Simulation summary

Crystal; System; Theory; Remark; Result
bare tungsten(110); "reaction Hf(NMe2)4 → Hf(NMe2)3* + NMe2* (Hf(NMe2)4 = tetrakis(dimethylamido)hafnium) at a full inhibitor layer of butylphosphonic acid (bound by BuPO3H2 → PC4H10O3* + ½ H2; 5.4 per nm²), 1.48 nm² cell"; rev-vdW-DF2//r²SCAN+rVV10; "not checked against measurements; a structure isn't fully relaxed; a surface atom is drawn up, over an unknown barrier; from a constrained structure, not a true saddle; its electronic state is in doubt; the inhibitors move aside, over an unknown barrier"; "TS energy relative to separated reactants 11.21 eV; energy barrier with respect to the adsorbed state 11.84 eV; ΔE‡ shift of the TS level by the inhibitor (inhibited − uninhibited, best site on each) 14.21 eV"
hydroxylated monoclinic ZrO2(-111) with 4.5 bridging OH nm⁻²; "reaction O-H* + Ru(tmm)(CO)3 → O-Ru(CO)3(tmm·H)* (Ru(tmm)(CO)3 = tricarbonyl(trimethylenemethane)ruthenium) at a full inhibitor layer of butanethiol (bound by BuSH + OH* → C4H9S* + H2O; 3.0 per nm²), 1.33 nm² cell"; rev-vdW-DF2//r²SCAN+rVV10; not checked against measurements; "TS energy relative to separated reactants 0.70 eV; energy barrier with respect to the adsorbed state 1.33 eV; ΔE‡ shift of the TS level by the inhibitor (inhibited − uninhibited, best site on each) 0.31 eV"
non-crystalline Si3N4 with 4.3 surface NH2 and 4.3 surface NH per square nanometer; reaction N-H* + MoCl5 → N-MoCl4* + HCl, 1.16 nm² cell; r²SCAN+rVV10; "this method missed its lab check on barriers; its edge-sharing tetrahedra may be unusually reactive; one patch of a glass that a learned potential made; the slab has a lower form"; TS energy relative to separated reactants -1.00 eV
a-SiO2 with an OH site density of 4.1 sites/nm²; "reaction [C4H12NSi]* + Ru(dmbd)(CO)3 → [C4H12NSi]Ru(dmbd)(CO)2* + CO (Ru(dmbd)(CO)3 = tricarbonyl(2,3-dimethylbutadiene)ruthenium) at a full inhibitor layer of bis(dimethylamino)dimethylsilane (bound by SiMe2(NMe2)2 + H* → SiC4H12N* + C2H7N; 2.1 per nm²), less one molecule per cell,, 1.45 nm² cell"; optB88-vdW//r²SCAN+rVV10; "not checked against measurements; a higher saddle may lie on the way; an unconfirmed saddle; one patch of a glass that a learned potential made; the reference layer relaxed to a lower form; the slab has a lower form"; "TS energy relative to separated reactants 1.00 eV; energy barrier with respect to the adsorbed state 1.91 eV"
TiN (100), bare; "reaction MoF6 → MoF5* + F* at a full inhibitor layer of pyridine (bound by pyridine → C5H4N* + ½ H2; 4.5 per nm²), 1.78 nm² cell"; r²SCAN+rVV10; "not checked against measurements; from a constrained structure, not a true saddle; the top may be a constrained point on the way into the layer"; "TS energy relative to separated reactants -1.63 eV; ΔE‡ shift of the TS level by the inhibitor (inhibited − uninhibited, best site on each) 2.94 eV"
hydrogenated amorphous silicon carbonitride (a-SiCN:H, 39 at.% H, Si36N22C28H54 cell); reaction Si-N + HF → Si-F + H-N of one molecule with one Si-N bond, at one 1.73 Å bond picked as typical, with the attacked Si bonded to 1 H and 3 N, and the leaving N to 3 Si at angles of 100° and 131° to the bond; rev-vdW-DF2 on r²SCAN+rVV10 geometries; "barely checked against measurements; the glass is a bond-switching model; probably about 0.2 eV too low, to judge by coupled cluster on molecules; the attacked bond doesn't fully break; a higher saddle may lie on the way"; "energy of the transition state with respect to the separated reactants (free molecule and glass) 0.91 eV; energy barrier relative to the most stable pre-reaction complex at the bond 1.46 eV"
a-HfO2 with an OH site density of 6.7 sites/nm²; "reaction [C6H6N]* + MoO2Cl2 → Cl* + [C6H6N]MoO2Cl at a full inhibitor layer of aniline (bound by aniline + OH* → C6H6N* + H2O; 4.2 per nm²), less one molecule per cell,, 1.19 nm² cell"; HSE06-D3(BJ)//r²SCAN+rVV10; "not checked against measurements; from a constrained structure, not a true saddle; one patch of a glass that a learned potential made; the constraint may raise the top"; "TS energy relative to separated reactants -0.05 eV; energy barrier with respect to the adsorbed state 1.23 eV"
a-TiO2 with an OH site density of 4.1 sites/nm²; "reaction O-H* + TiCl4 → O-TiCl3* + HCl at a full inhibitor layer of bis(dimethylamino)dimethylsilane (bound by SiMe2(NMe2)2 + H* → SiC4H12N* + C2H7N; 2.0 per nm²), 1.46 nm² cell"; r²SCAN+rVV10; "not checked against measurements; from a constrained structure, not a true saddle; one patch of a glass that a learned potential made; the products lie above the transition state"; "TS energy relative to separated reactants -0.21 eV; ΔE‡ shift of the TS level by the inhibitor (inhibited − uninhibited, best site on each) 0.86 eV"
amorphous Al2O3 with 7.2 OH per nm²; "reaction O-[C3H9Si]* + MoF6 → O-MoF5* + [C3H9Si]F at a full inhibitor layer of (dimethylamino)trimethylsilane (bound by SiMe3(NMe2) + H* → SiC3H9* + C2H7N; 2.7 per nm²), less one molecule per cell,, 1.11 nm² cell"; HSE06-D3(BJ)//r²SCAN+rVV10; "not checked against measurements; an unconfirmed saddle; one patch of a glass that a learned potential made; the slab has a lower form"; "TS energy relative to separated reactants 0.31 eV; energy barrier with respect to the adsorbed state 1.23 eV"
bare ruthenium(0001); "reaction [C4H9S]* + TiCl4 → Cl* + [C4H9S]TiCl3 at a full inhibitor layer of butanethiol (bound by BuSH → C4H9S* + ½ H2; 5.7 per nm²), less one molecule per cell,, 1.57 nm² cell"; optB88-vdW//r²SCAN+rVV10; "not checked against measurements; from a constrained structure, not a true saddle; the products lie above the transition state; the top may be a constrained point on the way into the layer"; TS energy relative to separated reactants -0.36 eV
bare copper(111); "reaction Ru(tmm)(CO)3 → Ru(tmm)(CO)2* + CO* (Ru(tmm)(CO)3 = tricarbonyl(trimethylenemethane)ruthenium) at a full inhibitor layer of butanethiol (bound by BuSH → C4H9S* + ½ H2; 6.1 per nm²), less one molecule per cell,, 1.48 nm² cell"; r²SCAN+rVV10; "not checked against measurements; from a constrained structure, not a true saddle; the inhibitors move aside, over an unknown barrier"; "TS energy relative to separated reactants 1.98 eV; energy barrier with respect to the adsorbed state 2.54 eV; ΔE‡ shift of the TS level by the inhibitor (inhibited − uninhibited, best site on each) 2.74 eV"
Co native oxide surface model: wurtzite CoO(0001), 5.7 OH/nm², all bridging; reaction O-H* + MoO2Cl2 → O-MoO2Cl* + HCl, 1.40 nm² cell; r²SCAN+rVV10; "this method missed its lab check on barriers; a lower path may exist; a structure isn't fully relaxed; other bonds change too"; TS energy relative to separated reactants -1.64 eV
amorphous silicon oxycarbide with 9% C and no H (modelled as Si42C10O64); reaction Si-O + NH3 → Si-NH2 + H-O of one molecule with one Si-O bond, at one 1.66 Å bond picked as typical, with the attacked Si bonded to 3 O and 1 C, and the leaving O to 2 Si at an angle of 129° to the bond; r²SCAN on r²SCAN+rVV10 geometries; "barely checked against measurements; the glass is a bond-switching model; probably about 0.2 eV too low, to judge by coupled cluster on molecules"; energy of the transition state with respect to the separated reactants (free molecule and glass) 1.63 eV